Computed values

When Os3GdNaSi3 [#129] is calculated with BEEF-vdW, with faces that a learned potential relaxed and DFT didn't, the 5 nm particle formation energy from slabs optimized with a machine learning potential rather than DFT is -0.276 eV atom⁻¹.
When CoZr2Sb2 [#216] is calculated with r2SCAN, with faces that a learned potential relaxed and DFT didn't, the 5 nm particle formation energy from slabs optimized with a machine learning potential rather than DFT is -0.401 eV atom⁻¹.
We ran r2SCAN, with faces that a learned potential relaxed and DFT didn't on LaNiO3 [R-3c] and found that its 5 nm particle formation energy from slabs optimized with a machine learning potential rather than DFT is -2.349 eV atom⁻¹.
When Y4Te5 [I4/m] (face: (0 0 1)) is calculated with r2SCAN, with faces that a learned potential relaxed and DFT didn't, the 5 nm particle formation energy from slabs optimized with a machine learning potential rather than DFT is -1.486 eV atom⁻¹.
We ran r2SCAN+U+rVV10, with faces that a learned potential relaxed and DFT didn't on CaNi3O7 [R-3] and found that its 5 nm particle formation energy from slabs optimized with a machine learning potential rather than DFT is -1.090 eV atom⁻¹.
When TcB3O8 [#4] is calculated with r2SCAN+rVV10, with faces that a learned potential relaxed and DFT didn't, the 5 nm particle formation energy from slabs optimized with a machine learning potential rather than DFT is -2.059 eV atom⁻¹.
We ran r2SCAN+U, with faces that a learned potential relaxed and DFT didn't on K3VO4 [P213] and found that its 5 nm particle formation energy from slabs optimized with a machine learning potential rather than DFT is -2.241 eV atom⁻¹.
We ran r2SCAN, with faces that a learned potential relaxed and DFT didn't on Be3Ni9Si4 [#123] and found that its 5 nm particle formation energy from slabs optimized with a machine learning potential rather than DFT is -0.320 eV atom⁻¹.